DFT results

PBE+D3(BJ) gives monoclinic Hf3TiS8 [P2/m, monoclinic] a mh* (harmonic average over directions) of 0.593 m_e, a G_VRH of 29.97 GPa, a VRH-averaged elastic modulus E of 72.48 GPa and a Poisson's ratio νH in the Hill approximation of 0.209. Measurements on unstrained CrPO4 (β, CrVO4 type, Cmcm) find an ordered moment of 2.5 μB (for Cr, neutron diffraction). r2SCAN predicts that β-chromic phosphate ((001) biaxial strain, ε = +1.5%) (remark: not the ground state) has a mh* (harmonic average over directions) of 2.164 m_e, a max. atomic spin moment ms of 2.864 Bohr magnetons, an E(ε) − E(0) of 4.216 meV atom⁻¹ and an avg. in-plane stress (+ = tension) of 4.714 GPa.